NNi2Zr4 in Fd-3m by DFT-r2SCAN → states at the Fermi level 0.63 per eV per atom
Cu2Pd3Rh in P4/mmm by DFT-r2SCAN → interband ε2 (3 eV) 12, interband ε2 (5 eV) 5.5
Rb6Au3IBr2 in C2/m by r2SCAN+rVV10 → mean Bader basin volume (Rb) 29.7 Å³, mean Bader basin volume (Au) 53.1 Å³, mean Bader basin volume (I) 60.2 Å³, mean Bader basin volume (Br) 49.7 Å³
AgKS3Th in Cmcm by DFT-HSE06 → calculated band gap 3.35 eV
O6PbTaTi in P-31c by DFT-r2SCAN → nearest neighbours (Ti–O) 1.96 Å, nearest neighbours (Ta–O) 1.98 Å, nearest neighbours (Pb–O) 2.37 Å
CaInMg2 in Pmmn by DFT-r2SCAN → volume 26.4 Å³ per atom
lanthanum sesquiselenide in Pnma by r2SCAN+rVV10 → electrons per atom (filled shells, La 5d) 1.8, electrons per atom (filled shells, La 4f) 0.2, band centre from the valence band top (filled shells, La 4f) -1.42 eV, electrons per atom (filled shells, Se 4p) 4.6, band centre from the valence band top (filled shells, Se 4p) -2.01 eV
K2O11Ta4 in R-3c by r2SCAN shifted to the HSE06 gap → refractive index at long wavelengths 2.12, electronic permittivity 4.48, refractive index at 589 nm 2.17, birefringence at long wavelengths 0.081, birefringence at 589 nm 0.091, Abbe number 28
AuCrPd6 in P4/mmm by DFT-r2SCAN → states at the Fermi level 1.24 per eV per atom
CsF5Tl2Zn in I4/mcm by DFT-r2SCAN → electrons per atom (filled shells, Cs 5p) 5.9, band centre from the valence band top (filled shells, Cs 5p) -6.14 eV, electrons per atom (filled shells, Tl 6s) 1.8, band centre from the valence band top (filled shells, Tl 6s) -2.41 eV, electrons per atom (filled shells, Tl 6p) 0.5, band centre from the valence band top (filled shells, Tl 6p) -3.28 eV
AlCuMg in Fmmm by DFT-r2SCAN → states at the Fermi level per eV per atom of its element (Cu 3d) 0.058, states at the Fermi level per eV per atom of its element (Al 3p) 0.31
InO2V in C2/m by r2SCAN+U → electrons per atom (filled shells, O 2p) 5.0, band centre from the Fermi level (filled shells, O 2p) -4.63 eV